DFT results

Calculations on a freestanding sheet of InCl (indium monochloride) with HSE06@PBE yield a calculated bandgap of 3.42 eV.
With HSE03, we obtain for rock-salt ScN in Fm-3m a calculated bandgap of 0.75 eV. Measurements on it find a band gap of 0.9 eV.